Computed values

GW (G0W0@PBE) predicts that TiPtSi [F-43m] has a calculated band gap of 1.3 eV.
DFT-PBEsol predicts that a two-dimensional (2D) nanosheet of Pt2STe has a calculated band gap of 0.0 eV.